When a 5-atom Cu cluster on bare α-MoO3(010) (unreacted with the surface) is calculated with rev-vdW-DF2 (remark: the same calculation in r2SCAN+rVV10 missed its lab check; may include a change of the surface itself; an atom lies within the surface), the energy of the heaped or upright form less the flat-lying form is 0.08 eV.
When a 3-atom Mo cluster on Si(111), with one CH3 on each top Si atom (unreacted with the surface) is calculated with r²SCAN+rVV10 (remark: this method missed its lab check; rests on an intact structure that is metastable against reacting with the surface; the flat form isn't level), the energy of the heaped or upright form less the flat-lying form is -0.07 eV.
We ran r²SCAN+rVV10 on a cluster of 3 Sb atoms on a MoS<sub>2</sub> monolayer (unreacted on the surface) (remark: this method missed its lab check) and found that its energy of the heaped or upright form less the flat-lying form is 1.20 eV.
We ran r²SCAN+rVV10 on a 3-atom W cluster on α-cristobalite SiO2(101) with 4.9 single silanols per nm² (unreacted with the surface) (remark: this method missed its lab check; may include a change of the surface itself; rests on an intact structure that is metastable against reacting with the surface; the flat form isn't level) and found that its energy of the heaped or upright form less the flat-lying form is -0.11 eV.
When the Cu_6 cluster on a 1T-PtSe<sub>2</sub> monolayer (unreacted on the surface) is calculated with HSE06+D3(BJ)//r²SCAN+rVV10 (remark: the same calculation in r2SCAN+rVV10 missed its lab check), the energy of the heaped or upright form less the flat-lying form is -0.01 eV.
We ran PBEsol on the Mo_5 cluster on a 1T-HfS<sub>2</sub> monolayer (unreacted on the surface) (remark: the same calculation in r2SCAN+rVV10 missed its lab check; rests on an intact structure that is metastable against reacting with the surface; the flat form isn't level) and found that its energy of the heaped or upright form less the flat-lying form is 0.14 eV.
When a 6-atom Mo cluster on bare WC(0001), ending in W (unreacted with the surface) is calculated with RPBE (remark: the same calculation in r2SCAN+rVV10 missed its lab check; a larger cell may hold a lower, longer shape), the energy of the heaped or upright form less the flat-lying form is 0.68 eV.
When a 5-atom Au nanocluster on the clean (10-10) face of wurtzite-type ZnO (unreacted on the surface) is calculated with PBEsol (remark: the same calculation in r2SCAN+rVV10 missed its lab check; a larger cell may hold a lower, longer shape), the energy of the heaped or upright form less the flat-lying form is 0.09 eV.
When Al_5 on monolayer h-BN (unreacted on the surface) is calculated with PBEsol (remark: the same calculation in r2SCAN+rVV10 missed its lab check), the energy of the heaped or upright form less the flat-lying form is -0.03 eV.
We ran PBEsol on a cluster of 2 W atoms on the bare (0001) surface of α-Al<sub>2</sub>O<sub>3</sub> (unreacted on the surface) (remark: the same calculation in r2SCAN+rVV10 missed its lab check; the heaped form may be barely stable, or a saddle) and found that its energy of the heaped or upright form less the flat-lying form is 1.47 eV.
When a 3-atom Ru cluster on TiN(111), with a full layer of O in the places of the next N, and H on one O in three (unreacted on the surface) is calculated with PBEsol (remark: the same calculation in r2SCAN+rVV10 missed its lab check; rests on an intact structure that is metastable against reacting with the surface; its magnetic state differs between methods; an idealized termination), the energy of the heaped or upright form less the flat-lying form is -0.50 eV.
When a 6-atom Ru cluster on bare β-Mo2N(001) (unreacted with the surface) is calculated with r²SCAN+rVV10 (remark: this method missed its lab check; a larger cell may hold a lower, longer shape; the slab's magnetism may be an artefact; the flat form isn't level), the energy of the heaped or upright form less the flat-lying form is -0.28 eV.
When a 6-atom Ru cluster on bare rutile TiO2(110) (unreacted with the surface) is calculated with PBEsol (remark: the same calculation in r2SCAN+rVV10 missed its lab check; depends on the slab's thickness; the flat form isn't level), the energy of the heaped or upright form less the flat-lying form is -2.46 eV.
We ran rev-vdW-DF2 on a supported Zn_2 cluster on bare m-HfO<sub>2</sub>(-111) (unreacted on the surface) (remark: the same calculation in r2SCAN+rVV10 missed its lab check) and found that its energy of the heaped or upright form less the flat-lying form is 0.07 eV.
When a 5-atom titanium nucleus on the clean distorted cubic TaN(100) surface (unreacted on the surface) is calculated with PBEsol (remark: the same calculation in r2SCAN+rVV10 missed its lab check; a larger cell may hold a lower, longer shape; rests on an intact structure that is metastable against reacting with the surface; a soft, vacancy-free slab, unlike the real crystal), the energy of the heaped or upright form less the flat-lying form is 0.31 eV.
When a 4-atom Ag cluster on Ru(0001) (unreacted with the surface) is calculated with PBEsol (remark: the same calculation in r2SCAN+rVV10 missed its lab check), the energy of the heaped or upright form less the flat-lying form is 0.88 eV.
When 2-atom Sb cluster on the Cu(111) surface (unreacted on the surface) is calculated with RPBE (remark: the same calculation in r2SCAN+rVV10 missed its lab check), the energy of the heaped or upright form less the flat-lying form is 1.76 eV.
When a 2-atom Ir cluster on graphene (unreacted with the surface) is calculated with rev-vdW-DF2 (remark: the same calculation in r2SCAN+rVV10 missed its lab check), the energy of the heaped or upright form less the flat-lying form is -0.45 eV.
We ran PBEsol on a 3-atom Cu cluster on bare bixbyite In2O3(111) (unreacted on the surface) (remark: the same calculation in r2SCAN+rVV10 missed its lab check) and found that its energy of the heaped or upright form less the flat-lying form is 0.23 eV.
When 4-atom Au cluster on the Pt(111) surface (unreacted on the surface) is calculated with PBEsol (remark: the same calculation in r2SCAN+rVV10 missed its lab check; a larger cell may hold a lower, longer shape), the energy of the heaped or upright form less the flat-lying form is 0.38 eV.
When a 6-atom Co cluster on Ti(0001) (unreacted with the surface) is calculated with RPBE (remark: the same calculation in r2SCAN+rVV10 missed its lab check; a larger cell may hold a lower, longer shape; the slab's magnetism may be an artefact; the heaped form may be barely stable, or a saddle; its magnetic state differs between methods), the energy of the heaped or upright form less the flat-lying form is 1.20 eV.
When a 5-atom Ir cluster on monolayer WS2 (unreacted with the surface) is calculated with r²SCAN+rVV10 (remark: this method missed its lab check), the energy of the heaped or upright form less the flat-lying form is -1.34 eV.
When Au6 cluster adsorbed on clean GaAs(110) (unreacted on the surface) is calculated with PBEsol (remark: the same calculation in r2SCAN+rVV10 missed its lab check; the flat form isn't level), the energy of the heaped or upright form less the flat-lying form is 0.34 eV.
When a 6-atom Mo cluster on bare GaN(10-10) (unreacted with the surface) is calculated with HSE06+D3(BJ)//r²SCAN+rVV10 (remark: the same calculation in r2SCAN+rVV10 missed its lab check; a larger cell may hold a lower, longer shape; the program warned about an electronic state; the flat form isn't level), the energy of the heaped or upright form less the flat-lying form is 0.85 eV.